Simulation summary

According to DFT-r2SCAN, carbon-site phosphorus in silicon carbodiimide nitride in Aea2, no. 41 (remark: this charge state isn't settled) has a Bader charge on P for defect charge state q = -3 of 2.57 e.